First-principles data

At the PW91 level, triclinic K$_{2}$Li$_{8}$TaNbO$_{10}$ in No. 1 (remark: doubtful: it includes the strain energy of another functional's geometry) shows an E$_{f}$ of -2.29 eV/atom.

At the HSE06 level, a Bi atom occupying a Zr lattice site in tetragonal Ba$_{2}$ZrSnO$_{6}$ in No. 123 (1 in 4) shows a computed E$_{LUMO}$ − E$_{HOMO}$ of 0.000 eV.